FrCaAlF6 (Imma); DFT (r2SCAN); m*_h,b: 5.5 m_e; m*_h,∥c: 11 m_e; m_h* along a: 26 m_e
NH4NiMoSe4 (P1); r2SCAN+rVV10; m* of holes at 19° from the c-axis: 1.2 m_e; effective hole mass 25° away from the [11−1] direction: 1.7 m_e; effective hole mass 23° away from the [1−1−1] direction: 6.4 m_e
yttrium scandium telluride YSc3Te6 (P21/m); r2SCAN+rVV10; effective hole mass 9° away from the [10−1] direction: 0.25 m_e; m*_h,b: 1.2 m_e; effective hole mass 10° away from the [101] direction: 1.2 m_e
MnP2O7 (P21/c); r2SCAN+U; m_h* (3° from a): 6.4 m_e; m*_h,b: 28 m_e; hole eff. mass (3° from ab-plane normal): 50 m_e
barium silver arsenide BaAgAs (P-6m2); r2SCAN+rVV10; hole effective mass m_h* in the (001) plane: 0.15 m_e; m*_h,∥c: 0.86 m_e
Co2O(CO3)2 (C2); r2SCAN+U; m_h* along a: 4.1 m_e; m*_h,b: 9.2 m_e
lithium calcium copper nitride LiCa2CuN2 (P42/mnm); DFT (r2SCAN); hole effective mass m_h* in the (001) plane: 2.4 m_e; m*_h,∥c: 18 m_e
thallium cerium plutonium sulfide Tl3Ce2PuS6 (C2/m); r2SCAN+rVV10; m*_h,b: 30 m_e
MgS (P63mc); DFT (r2SCAN); hole effective mass m_h* in the (001) plane: 3.3 m_e; m*_h,∥c: 1.5 m_e
K3AsF6 (P21/c); DFT (r2SCAN); m*_h,b: 6.7 m_e; hole eff. mass (18° from ab-plane normal): 9.9 m_e; m_h* (18° from a): 10 m_e
potassium neptunium tin bromide KNpSnBr6 (P-31c); r2SCAN+rVV10; m*_h,∥c: 50 m_e
Ba2Co3N2 (Cmce); DFT (r2SCAN); m_h* along a: 0.44 m_e; m*_h,∥c: 0.66 m_e; m*_h,b: 2.6 m_e